First-principles data

Calculations on the reaction Ti(N(CH3)2)Cl* → Ti(N(CH3)2)* + Cl* on Al-terminated Al3Ti(110) with r²SCAN+rVV10//rev-vdW-DF2 (remark: this method puts whole depositions too far uphill; may include the slab's own magnetism; the program warned about an electronic state) yield a reaction energy (each species adsorbed separately) of 0.92 eV.

With ωB97M-V/C-PCM//B3LYP-D4, we obtain for the aqueous cleavage of the Si-O bond of Si(OH)2F-OSi(OH)3 (a cluster model of SiO2) by HF (3 further explicit waters, etchant at 1 mol/L, associative path) (remark: this method missed its lab check) a Gibbs energy of the reactant complex relative to the separated reactants (25 °C) of 18.0 kJ/mol, a Gibbs energy of the first transition state relative to the separated reactants (Si-F forms, 25 °C) of 40.2 kJ/mol, a Gibbs energy of the first intermediate relative to the separated reactants (adduct, 25 °C) of 25.2 kJ/mol, a Gibbs energy of the second transition state relative to the separated reactants (H transfer, 25 °C) of 38.9 kJ/mol, a Gibbs energy of the second intermediate relative to the separated reactants (adduct, 25 °C) of 30.8 kJ/mol and a Gibbs energy of the third transition state relative to the separated reactants (Si-O breaks, 25 °C) of 33.2 kJ/mol.

With r²SCAN, we obtain for w-Al<sub>0.67</sub>Sc<sub>0.33</sub>N:Lu with Lu at 12.5% of cation sites (stress-free, one quasi-random Al26Sc16Lu6N48 cell) a longitudinal sound speed along c at open circuit of 7.29 km/s.

With r²SCAN, we obtain for Al<sub>2</sub>O<sub>3</sub> (R-3c, rhombohedral) (corundum-type structure, in uniaxial strain normal to (10-10), lateral lattice held) a distance between the Al-O neighbours that the load stretches most (at 13.4% tensile strain) of 2.304 Å, a distance between the Al-O neighbours that the load stretches most (at 15% tensile strain) of 2.395 Å and a distance between the Al-O neighbours that the load stretches most (at 18% tensile strain) of 2.595 Å.

Calculations on an O atom (bonded to 1 In, 1 Ga and 1 Zn; 2.87 Å from the defect) at an O vacancy holding one H (charge +1; as H on metal; the missing O was bonded to 1 In, 2 Ga and 1 Zn; nearest metals Zn at 2.0 Å, Ga at 2.2 Å, In at 2.3 Å, Zn at 3.3 Å and Ga at 3.4 Å) in InGaZnO<sub>4</sub> in the amorphous phase with LAK on r²SCAN geometries (remark: such values missed their lab check; a learned potential made the glass; includes a lasting rearrangement of the glass) yield a quadrupole coupling C_Q of ¹⁷O of 5.00 MHz.

With PBEsol + defect scattering theory, we obtain for a Si-on-Ta antisite defect in Ta<sub>2</sub>Si (I4/mcm, tetragonal) (remark: not checked against measurements; spin-orbit coupling would change it) a residual resistivity in the dilute limit (averaged over directions) of 34.8 μΩ cm per at.%.

With DFT-LDA, we obtain for an antiparallel bilayer of HfSe2 in AbC AcB stacking (sites lettered from the bottom, anions in capitals) (remark: not checked against measurements) a calculated band gap of 0.17 eV.

Calculations on the gas-phase reaction SiCl3OH → SiCl3O + H with PBE0-D3(BJ) (remark: not checked against measurements) yield a reaction enthalpy at 298 K of 496.3 kJ/mol and a reaction entropy at 298 K and 1 bar of 115 J/(mol K).

Calculations on F_Sc in ScSi(010) (Sc-terminated, top-plane site) (axes c < a < b, F relaxes off the site) with RPBE on rescaled rev-vdW-DF2 geometries (remark: the same calculation in rev-vdW-DF2 missed its lab check on pure metals; run without spin, though it may be magnetic; metastable, as the impurity lies over 1 eV lower away from the site) yield a substitution energy (F taken from gaseous HF minus ½ H2, Sc returned to solid Sc) of 2.67 eV and a segregation energy (from the like site 4.8 Å deep, negative if this site is favored) of 0.09 eV.

Calculations on AlMe2(OiPr) adsorbed on hydroxylated wurtzite ZnO(10-10), with 3.0 terminal OH, 3.0 bridging OH and 3.0 H2O per nm² (coverage 0.75 per nm², intact) with rev-vdW-DF2//r²SCAN+rVV10 (remark: not checked against measurements; counts from the monomer, though the vapour can be largely dimers) yield an adsorption energy (negative if bound) of -1.85 eV.

Calculations on an O atom (in C2H4O2; bonded to H and C) of reacted acetic acid (inserted into a surface Si-Si bond) on Si(100)-(2×1) with one NH<sub>2</sub> and one H coadsorbed on each dimer in a non-alternating arrangement along the row (coverage 0.85 per nm²) with HSE06 ΔSCF on r²SCAN+rVV10 geometries (remark: other products may be lower) yield a core-level O 1s binding energy (from the vacuum level of the adsorbate-free surface, calibrated to one measured line) of 536.86 eV.

Calculations on the reaction Si-O + NH3 → Si-NH2 + H-O of one molecule with one Si-O bond in BPSG with an atomic ratio B:P:Si = 3:2:14 (modeled as Si<sub>28</sub>B<sub>6</sub>P<sub>4</sub>O<sub>75</sub>) (at the bond with the lowest transition state found) with rev-vdW-DF2 on r²SCAN+rVV10 geometries (remark: barely checked against measurements; the glass is a bond-switching model; probably about 0.2 eV too low, to judge by coupled cluster on molecules) yield an activation barrier (from the molecule's lowest state beside the bond) of 0.61 eV.